First-principles data

We ran optB88-vdW on a sheet of BN in Fmm2 (5 layers) and found that its electron affinity is 2.24 eV. Measurements on BN (cubic, F-43m) find an electron affinity of -0.3 eV.